Simulation summary

Mn₃WN₄ (Pmn2₁) was studied in r2SCAN meta-GGA, where its net magnetic moment per magnetic atom with unconstrained spin directions equals 0.00 Bohr magnetons.
Within r²SCAN+U, Cu4V3O8 (R3) is found to have a net magnetic moment per magnetic atom with unconstrained spin directions of 1.00 Bohr magnetons.
Within r²SCAN+U, V₃MoO₆ (R3) is found to have a net magnetic moment per magnetic atom with unconstrained spin directions of 0.00 Bohr magnetons.
Within r²SCAN+U, Cs₅Fe₃O₆ (P2₁2₁2₁) is found to have a net magnetic moment per magnetic atom with unconstrained spin directions of 1.00 Bohr magnetons.
Within r²SCAN+U, LiMoO₂ (R3̄m) is found to have a net magnetic moment per magnetic atom with unconstrained spin directions of 0.00 Bohr magnetons.
Ca2Ru3O8 (C2/m) was studied in r2SCAN meta-GGA, where its net magnetic moment per magnetic atom with unconstrained spin directions equals 0.00 Bohr magnetons.
Within r²SCAN+U, Cu₃CdTc₄O₁₂ (Im3̄) is found to have a net magnetic moment per magnetic atom with unconstrained spin directions of 0.22 Bohr magnetons.
LaMo₂O₆ (P2₁) was studied in r²SCAN+U, where its net magnetic moment per magnetic atom with unconstrained spin directions equals 0.00 Bohr magnetons.
MnScInAlO₆ (P3m1) was studied in r2SCAN meta-GGA, where its net magnetic moment per magnetic atom with unconstrained spin directions equals 0.00 Bohr magnetons.
Bi₂Fe₂O₇ (Ima2) was studied in r2SCAN meta-GGA, where its net magnetic moment per magnetic atom with unconstrained spin directions equals 0.00 Bohr magnetons.
Ca₂Cu₅CoO₈ (P4̄m2) was studied in r²SCAN+U, where its net magnetic moment per magnetic atom with unconstrained spin directions equals 0.00 Bohr magnetons.
FeRuTcO₆ (C2) was studied in r²SCAN+U, where its net magnetic moment per magnetic atom with unconstrained spin directions equals 1.67 Bohr magnetons.
Cu₃SiO₄ (I4̄2m) was studied in r²SCAN+U, where its net magnetic moment per magnetic atom with unconstrained spin directions equals 0.00 Bohr magnetons.
Within r²SCAN+U+rVV10, MnFe₆In₄AlO₁₈ (Amm2) is found to have a net magnetic moment per magnetic atom with unconstrained spin directions of 0.00 Bohr magnetons.
Within r2SCAN meta-GGA, K₄Sr₄PtTi₃Ru₄O₂₄ (P4̄3m) is found to have a net magnetic moment per magnetic atom with unconstrained spin directions of 1.50 Bohr magnetons.
Within r²SCAN+U, Mn2WO6 (Cm) is found to have a net magnetic moment per magnetic atom with unconstrained spin directions of 4.00 Bohr magnetons.
Within r²SCAN+U, Cu2MgO4 (Fd-3m) is found to have a net magnetic moment per magnetic atom with unconstrained spin directions of 2.00 Bohr magnetons.
Within r²SCAN+U, Ti₂TaO₆ (C2/m) is found to have a net magnetic moment per magnetic atom with unconstrained spin directions of 0.00 Bohr magnetons.
cubic LaCuO₃ was studied in r²SCAN+U, where its net magnetic moment per magnetic atom with unconstrained spin directions equals 0.00 Bohr magnetons.
Pb₂Cu₂O₇ (Fd3̄m) was studied in r²SCAN+U, where its net magnetic moment per magnetic atom with unconstrained spin directions equals 0.00 Bohr magnetons.
Within r²SCAN+U+rVV10, MnPdF₄ (R3̄) is found to have a net magnetic moment per magnetic atom with unconstrained spin directions of 1.17 Bohr magnetons.
Y₂Cu₂O₅ (Pnma) was studied in r²SCAN+U, where its net magnetic moment per magnetic atom with unconstrained spin directions equals 0.00 Bohr magnetons.
Fe₃O₂(BO₃) (P2/m) was studied in r²SCAN+U, where its net magnetic moment per magnetic atom with unconstrained spin directions equals 0.17 Bohr magnetons.
Ag₂FeSbC₂O₄F₁₂ (Cm) was studied in r²SCAN+rVV10, where its net magnetic moment per magnetic atom with unconstrained spin directions equals 5.00 Bohr magnetons.
Within r²SCAN+U, Li₂CuFeRh₄O₉ (P6̄m2) is found to have a net magnetic moment per magnetic atom with unconstrained spin directions of 0.00 Bohr magnetons.
CuMoO₃ (R3̄m) was studied in r²SCAN+U+rVV10, where its net magnetic moment per magnetic atom with unconstrained spin directions equals 0.00 Bohr magnetons.
IrMoO₆ (R3̄) was studied in r²SCAN+U, where its net magnetic moment per magnetic atom with unconstrained spin directions equals 0.00 Bohr magnetons.
Within r²SCAN+U, flinkite (Mn₃(AsO₄)(OH)₄) is found to have a net magnetic moment per magnetic atom with unconstrained spin directions of 0.00 Bohr magnetons.
CuSiO₃ (Pmma) was studied in r²SCAN+U+rVV10, where its net magnetic moment per magnetic atom with unconstrained spin directions equals 0.00 Bohr magnetons.
Er4Mn3Ni13B4 (Amm2) was studied in DFT-LDA (remark: 4f moments left out), where its net magnetic moment per magnetic atom with unconstrained spin directions equals 0.00 Bohr magnetons and its magnetization allowing for noncollinear spins equals 0.00 T.
Within r²SCAN+U, CsFeO2 (Pbca) is found to have a net magnetic moment per magnetic atom with unconstrained spin directions of 0.00 Bohr magnetons.
MgMo₂O₄ (Fd3̄m) was studied in r²SCAN+U, where its net magnetic moment per magnetic atom with unconstrained spin directions equals 0.00 Bohr magnetons.